First-principles data

Within HSE06 + spin-orbit coupling, electrons in tetradymite-type Sb2Te2Se (R-3m) is found to have a Seebeck coefficient (1e+18 cm⁻³ doping, 300 K) of -148 uV/K, a Seebeck coefficient (1e+19 cm⁻³ doping, 300 K) of -84 uV/K and a Seebeck coefficient (1e+20 cm⁻³ doping, 300 K) of -47 uV/K.
Electrons in C12H10Cl2HgN2O4 (P-1) was studied in r²SCAN + spin-orbit coupling (remark: The electrons are so heavy that they may hop rather than move in bands, which the calculation assumes), where its Seebeck coefficient (1e+18 cm⁻³ doping, 300 K) equals -655 uV/K, its Seebeck coefficient (1e+19 cm⁻³ doping, 300 K) equals -457 uV/K, its Seebeck coefficient (1e+20 cm⁻³ doping, 300 K) equals -259 uV/K and its Seebeck coefficient (1e+21 cm⁻³ doping, 300 K) equals -81 uV/K.
Electron transport in cubic double perovskite Ba2ScTaO6 was studied in r²SCAN + spin-orbit coupling, where its Seebeck coefficient (1e+18 cm⁻³ doping, 300 K) equals -538 uV/K, its Seebeck coefficient (1e+19 cm⁻³ doping, 300 K) equals -343 uV/K, its Seebeck coefficient (1e+20 cm⁻³ doping, 300 K) equals -170 uV/K and its Seebeck coefficient (1e+21 cm⁻³ doping, 300 K) equals -69 uV/K.
Electron transport in CaAgSeF (P4/nmm) was studied in r²SCAN + spin-orbit coupling, where its Seebeck coefficient (1e+18 cm⁻³ doping, 300 K) equals -343 uV/K, its Seebeck coefficient (1e+19 cm⁻³ doping, 300 K) equals -161 uV/K and its Seebeck coefficient (1e+20 cm⁻³ doping, 300 K) equals -47 uV/K.
Electron transport in silicon oxide phosphate (R-3) was studied in HSE06 + spin-orbit coupling, where its Seebeck coefficient (1e+18 cm⁻³ doping, 300 K) equals -415 uV/K, its Seebeck coefficient (1e+19 cm⁻³ doping, 300 K) equals -224 uV/K and its Seebeck coefficient (1e+20 cm⁻³ doping, 300 K) equals -74 uV/K.
Within r²SCAN + spin-orbit coupling, electrons in Y5ScN6 (C2/m) (remark: The undoped crystal's own electrons and holes change the coefficient by 10 μV/K or more up to 10¹⁸ per cm³ at 600 K and up to 10¹⁹ at 900 K, and the second set's often at heavier doping and lower temperature too. Those values hang on the gap, and on giving electrons and holes the same relaxation time. r2SCAN usually makes a gap too narrow. HSE06 gives these bands a gap of 1.05 eV) is found to have a Seebeck coefficient (1e+18 cm⁻³ doping, 300 K) of -439 uV/K, a Seebeck coefficient (1e+19 cm⁻³ doping, 300 K) of -246 uV/K, a Seebeck coefficient (1e+20 cm⁻³ doping, 300 K) of -89 uV/K and a Seebeck coefficient (1e+21 cm⁻³ doping, 300 K) of -21 uV/K.
Electron transport in Ba2HfTe2S2 (I4/mmm) was studied in r²SCAN + spin-orbit coupling (remark: The undoped crystal's own electrons and holes change the coefficient by 10 μV/K or more up to 10¹⁹ per cm³ at 600 K and up to 10¹⁹ at 900 K, and the second set's often at heavier doping and lower temperature too. Those values hang on the gap, and on giving electrons and holes the same relaxation time. r2SCAN usually makes a gap too narrow. HSE06 gives these bands a gap of 0.56 eV), where its Seebeck coefficient (1e+18 cm⁻³ doping, 300 K) equals -438 uV/K, its Seebeck coefficient (1e+19 cm⁻³ doping, 300 K) equals -248 uV/K and its Seebeck coefficient (1e+20 cm⁻³ doping, 300 K) equals -68 uV/K.
Within r²SCAN + spin-orbit coupling, holes in In3AsSe3 (Cm) (remark: The undoped crystal's own electrons and holes change the coefficient by 10 μV/K or more up to 10¹⁸ per cm³ at 600 K and up to 10¹⁹ at 900 K, and the second set's often at heavier doping and lower temperature too. Those values, of which some even have their sign reversed, hang on the gap, and on giving electrons and holes the same relaxation time. r2SCAN usually makes a gap too narrow. HSE06 gives these bands a gap of 0.91 eV) is found to have a Seebeck coefficient (1e+18 cm⁻³ doping, 300 K) of 600 uV/K, a Seebeck coefficient (1e+19 cm⁻³ doping, 300 K) of 402 uV/K, a Seebeck coefficient (1e+20 cm⁻³ doping, 300 K) of 205 uV/K and a Seebeck coefficient (1e+21 cm⁻³ doping, 300 K) of 34 uV/K.